Computed values

We ran DFT-PBEsol on Cs2Ga2Cl3F3 in No. 160 and found that its direction-averaged hole mass mh (harmonic mean) is 1.465 m0.
We ran DFT-PBEsol on the (010) surface plane of MgSc2GeO6 in No. 14 (10.6 Å thick film) and found that its calculated band gap is 3.1 eV.
We ran RPBE on I substituting for Te in SnGeSeTe in R3m (1 in 7) (remark: doubtful: it includes the strain energy of another functional's geometry) and found that its substitutional energy is 0.4 eV.
We ran DFT (LDA) on a neutral vacant phosphorus site (site 5 of 6) in Ga5AlP6 (gallium aluminum phosphide) in No. 156 (calculated in a cell of 48 atoms) (remark: doubtful: the moment doesn't fit the electron count, so bands are partly filled on this k-mesh) and found that its total spin magnetic moment of the cell is 0.527 Bohr magnetons and its highest spin moment of any atom is 0.092 Bohr magnetons.
When a neutral vacant oxygen site in a sheet of ZnH2O2 (calculated in a cell of 35 atoms) is calculated with HSE06@PBE (remark: doubtful), the conduction band minimum below the vacuum level is 1.1 eV.
When a freestanding sheet of ordered Sn0.5Ge0.5Se2 in No. 10 (1-layer) is calculated with PBE+D3(BJ), the E_vac − E_VBM is 5.7 eV.
When a (100) film of TiZr (about 8 Å thick ({11-20} on the underlying hexagonal axes), with V for the outermost Ti) is calculated with RPBE, the magnetic moment is 0.3 μB per atom.
We ran DFT-PBE on the (001) surface plane of NiCu4 intermetallic in No. 12 (16.3 Å thick film) and found that its DOS within ~0.2 eV of EF is 0.484 states/eV per atom.
When the (101) surface plane of rutile germanium oxide (9.7 Å thick film) is calculated with HSE06@PBE, the conduction band minimum below the vacuum level is 5.3 eV.
We ran DFT-PBEsol on the (110) surface of Nb in Im-3m (14.0 Å film) and found that its DOS within ~0.2 eV of EF is 1.431 states/eV per atom.
We ran DFT (r2SCAN) on a neutral As-on-N antisite (site 3 of 4) in Ga5AlN4As2 in P3m1 (36-atom cell, from the pure elements) and found that its ΔEf is 1.2 eV.
When ScOs2 in P63/mmc is calculated with TPSS, the DOS within ~0.4 eV of EF is 0.883 states/eV per atom.
We ran DFT (r2SCAN) on ZnSnAsP in No. 9 and found that its calculated max. energy gap near EF is 0.761 eV and its calculated HOMO-LUMO energy gap ΔEHL is 0.761 eV.
We ran DFT-PBE on zinc at the aluminum position (site 1 of 2) in InAl5N6 (indium aluminum nitride) in No. 157 (on 1 of 15 sublattice sites) and found that its total spin magnetic moment of the cell is 0.951 Bohr magnetons and its highest spin moment of any atom is 0.179 Bohr magnetons.
When the (010) surface plane of ordered Sc0.75Al0.25N in No. 12 (7.8 Å thick film) is calculated with DFT-PBE, the average nearest-neighbor distance ⟨dNN⟩ is 2.043 angstrom, the slab thickness between the outermost nuclei is 6.170 angstrom and the shortest interatomic contact is 1.880 angstrom.
When a freestanding sheet of orthorhombic molybdic oxide (layer count 2) is calculated with DFT (LDA), the conduction band minimum below the vacuum level is 7.1 eV. Experiment gives MoO3 (Pnma) an electron affinity of 6.4 eV.
We ran DFT-PBEsol on tungsten at the niobium position (site 1 of 2) in MgNb2O6 (magnesium metaniobate) in No. 113 (on 1 of 8 sublattice sites) (remark: doubtful) and found that its highest spin moment of any atom is 0.221 Bohr magnetons.
When titanium at the zirconium position in a sheet of ordered Hf0.5Zr0.5NCl (on 1 of 4 sublattice sites) is calculated with DFT-PBEsol, the lattice constant a is 3.543 angstrom, the thickness excluding van der Waals radii is 6.159 angstrom, the average nearest-neighbor distance at the 4-coordinate dopant site is 1.990 angstrom and the ΔA_atom/A_atom is -1.501 %.
When zirconium at the yttrium position in y-YDS (on 1 of 8 sublattice sites) is calculated with r2SCAN+D3(BJ), the total spin magnetic moment of the cell is 1 Bohr magnetons and the highest spin moment of any atom is 0.430 Bohr magnetons.
When the (11-20) surface plane of ordered ZnS0.5Se0.5 in No. 156 (7.9 Å thick film) is calculated with HSE06@PBE, the calculated band gap is 3.3 eV.
When Pd6GeSi2 in No. 143 is calculated with DFT-PBE, the DOS within ~0.4 eV of EF is 0.227 states/eV per atom.
We ran PBE+U on the (100) surface plane of ordered Hf0.5Ti0.5O2 in No. 12 (10.0 Å thick film) and found that its E_vac − E_VBM is 5.6 eV.
When zirconium at the hafnium position in HfMoC (hafnium molybdenum carbide) in No. 156 (on 1 of 9 sublattice sites) is calculated with RPBE (remark: doubtful: it includes the strain energy of another functional's geometry), the substitutional energy is 0.1 eV.
We ran MACE-MPA-0 (machine-learned potential) on gallium at the silicon position in CoNi3Si8 (cobalt nickel silicide) in No. 221 (on 1 of 16 sublattice sites) and found that its substitutional energy is 0.0 eV.
When thenardite (anhydrous sodium sulfate) is calculated with HSE06@PBE, the calculated band gap is 7.3 eV.
When ordered Bi2S1.5Te1.5 in No. 12 is calculated with r2SCAN+D4, the effective mass of electrons is 0.15 m0.
We ran DFT (r2SCAN) on a freestanding sheet of BiSbSeTe2 and found that its lattice constant a is 4.264 angstrom, its unit-cell edge length b is 22.19 angstrom, its average nearest-neighbor distance ⟨dNN⟩ is 2.965 angstrom, its thickness excluding van der Waals radii is 7.386 angstrom and its mean interatomic distance between antimony and its 3 nearest neighbouring atoms is 2.921 angstrom.
When AlB2-type titanium diboride in No. 191 is calculated with DFT-PBEsol, the DOS within ~0.4 eV of EF is 0.129 states/eV per atom, the polarization-averaged intraband plasma energy is 3.645 eV, the Drude ħω_p (ab-plane component) is 3.752 eV, the ħω_p,c is 3.421 eV, the directionally averaged resistivity–mean free path product is 22.45 10⁻¹⁶ Ω m² and the product of resistivity and electron mean free path in the ab plane is 20.55 10⁻¹⁶ Ω m².
We ran DFT (r2SCAN) on a neutral arsenic antisite on the indium site in Mo6InAs (molybdenum indium arsenide) in No. 200 (relative to the pure elements, supercell of 32 atoms) and found that its ΔEf is -0.5 eV.
When oxygen at the phosphorus position (next to 2 Al and 2 Ga) in ordered Ga0.375Al0.625P in No. 156 (on 1 of 16 sublattice sites) is calculated with PBE+D3 (remark: doubtful: the moment doesn't fit the electron count, so bands are partly filled on this k-mesh), the total spin magnetic moment of the cell is 0.556 Bohr magnetons and the highest spin moment of any atom is 0.186 Bohr magnetons.
When ordered Sn0.25Si0.75 in No. 156 is calculated with HSEsol, the calculated band gap is 0.4 eV.
We ran PBE0@PBE on the (100) surface of Cs3BrI2 in Cmmm (15.7 Å film) and found that its calculated direct band gap is 5.048 eV.